Calculated properties

[DD-r²SCAN] rhombohedral lanthanum aluminate, substitutional N on the O site adjacent to an O monovacancy, ground-state configuration in each charge state (remark: rough, as the host's stress is far from linear; not checked against measurements): shift per unit pressure of the (0/-1) defect level measured from the valence band edge, E_T − E_V = 1 meV/GPa, d(E_C − E_T)/dp, 0/-1 level = -9 meV/GPa
[HSE06] α-quartz silica, substitutional Ga on the Si site adjacent to substitutional S on the O site, ground-state configuration in each charge state (remark: depends on the cell's size; not checked against measurements): shift per unit pressure of the (+1/0) defect level measured from the valence band edge, E_T − E_V = 258 meV/GPa, d(E_C − E_T)/dp, +1/0 level = -153 meV/GPa